Simulation summary

formula  space group  case  method  min. optical phonon freq. at Γ (imag. as negative) [cm-1]
Ba2SrMn2O8  R-3m  +0.75% biaxial strain in the (0001) plane  DFT (PBEsol)  -59.36